* As3POS5 [Cm]: DFT (r2SCAN) formation enthalpy -0.42 eV atom⁻¹
* CoFeAlO4 [Imma], transition: Curie: r²SCAN+U fit to orders paramagnetic Curie temperature θp by total-energy mapping of magnetic orders 122 K